According to RPBE//r2SCAN+rVV10, the etch step (*O)3Si(OSi(CH3)3) + HF(g) + H2O(g) → (*O)2SiF(OSi(CH3)3) + *OH + H2O(g) (HF breaking the Si-O back bond, with H2O as the proton's relay) on amorphous SiO₂ bearing 2.1 trimethylsiloxy groups and 2.1 OH groups per nm² (at the Si that starts bonded to O at 1.59, O at 1.61, O at 1.65 and O at 1.65 Å, whose 1.61 Å bond breaks, 1.45 nm² cell) (remark: r2SCAN+rVV10 missed its lab check on barriers; one patch of a glass that a learned potential made; one site of one small amorphous model; the saddle covers only part of the step) has an activation energy Ea with respect to the adsorbed reactant state of 1.55 eV, a TS energy relative to isolated reactants of 1.22 eV and an Ea,rev (from adsorbed products) of 1.03 eV.
According to HSE06-D3(BJ)//r2SCAN+rVV10 with a ωB97M-V cluster correction, the etch step (*Ge)GeH2(OH) + HCl(g) → *GeH + GeH2Cl(OH)(g) (HCl breaking the last Ge-Ge back bond) on H-terminated Ge(111) (one H per surface Ge atom) (1.25 nm² cell) (remark: r2SCAN+rVV10 missed its lab check on barriers) has an activation energy Ea with respect to the adsorbed reactant state of 1.81 eV, a TS energy relative to isolated reactants of 1.44 eV and an Ea,rev (from adsorbed products) of 1.87 eV.
At the RPBE//r2SCAN+rVV10 level, the etch step (*GeH)(*Si)2Si(OH) + HF(g) → (*GeH)(*Si)SiF(OH) + *SiH (HF breaking the Si-Si back bond) on Si₀.₅Ge₀.₅(100) with Si–Ge dimers carrying OH on Si and H on Ge, on alternate sides of the row (at a site where one Si atom starts bonded to O at 1.66, Si at 2.35, Si at 2.37, Ge at 2.47 Å, 1.22 nm² cell) (remark: r2SCAN+rVV10 missed its lab check on barriers; one random arrangement of the alloy) shows an energy barrier from the adsorbed state of 1.69 eV, a transition state energy with respect to the separated reactants of 1.39 eV and a reverse reaction barrier of 1.85 eV.
According to RPBE//r2SCAN+rVV10, the reaction N-H* + Si2Cl6 → N-Si(SiCl3)Cl2* + HCl (first ligand exchange; SiCl3 = trichlorosilyl) on Si(100)-(2×1), with one NH2 and one H on each dimer, and every NH2 on the same side of the row (1.18 nm² cell) (remark: r2SCAN+rVV10 missed its lab check on barriers) has an activation barrier, largest rise from a minimum to a saddle of 0.82 eV and a reverse-direction barrier height, max rise from a minimum to a saddle of 0.66 eV.
According to RPBE//r2SCAN+rVV10, the reaction N-H* + N-Al(NH2)2* → (N)2Al(NH2)* + NH3 (condensation; following N-H* + AlMe3 → N-AlMe2* + CH4 and then N-AlMe2* + NH3 → N-AlMe(NH2)* + CH4 and then N-AlMe(NH2)* + NH3 → N-Al(NH2)2* + CH4; the grafted Al is bonded to one N and two NH2 of the surface) on β-Si₃N₄(0001) terminated with 6.0 NH₂ and 6.0 NH groups per nm² (1.50 nm² cell) (remark: not checked against measurements) has an Ea of 0.65 eV and an activation barrier for the reverse reaction, starting from the adsorbed products of 0.06 eV.